Simulation summary

crystal	space group	system	method	remark	result
Ag2 Ru1 Zn5	C2/m	zinc-site magnesium (next to 4 Ru and 8 Zn), 1/20 substitution	vdW-DF-cx	doubtful: the average over energy may be far from the value at the Fermi level itself, and can even change the other way	density of states within about 0.4 eV of the Fermi level 0.375 states/eV per atom
In2AlSb3	Pmmn	-	HSE06	-	density of states within about 0.4 eV of the Fermi level 0.284 states/eV per atom
ordered Hf0.2Zr0.2Ti0.6N	I4mm	nitrogen-site carbon (next to 1 Hf, 4 Ti and 1 Zr), dopant: C, 10%	HSE06	-	density of states within about 0.4 eV of the Fermi level 0.309 states/eV per atom
Al2 Mo4 Ta1 W1	R-3m	tantalum-site zirconium, 1/4 substitution	PBEsol	-	density of states within about 0.4 eV of the Fermi level 0.938 states/eV per atom
LaAg2O4	C2/c	-	PBEsol	-	density of states within about 0.4 eV of the Fermi level 0.480 states/eV per atom
A15 Mo3Sn	Pm-3n	-	r2SCAN+rVV10+SOC	-	density of states within about 0.4 eV of the Fermi level 0.553 states/eV per atom
TiPdNi2Ge2	P4mm	Ga substituting for Ge (next to 4 Ni, 4 Pd and 1 Ti), 1 in 8	HSE06	-	density of states within about 0.4 eV of the Fermi level 0.381 states/eV per atom; spin polarisation near the Fermi level -0.34 %; net spin moment of the cell 7.628 μB; largest spin moment on one atom 0.916 μB
N1 Ta1 Ti1	P3m1	nitrogen-site phosphorus, 1/9 substitution	r2SCAN+D3(BJ)-ATM	-	density of states within about 0.4 eV of the Fermi level 0.320 states/eV per atom